## Ta₂VSi₆ (C222, #21), (001) biaxial strain, ε∥ = +3%, ε⊥ = 0
SevenNet-l3i5 (machine-learned potential) results
strain energy: 28.23 meV atom⁻¹
mean in-plane stress (negative in compression): 9.769 GPa

## Ti₃HfCP₃ (R3m, #160), uniaxial strain ∥ [0001]: -3%
PET-OMat-S (machine-learned potential) results
strain energy: 7.115 meV atom⁻¹
uniaxial stress σ (positive in tension): -4.966 GPa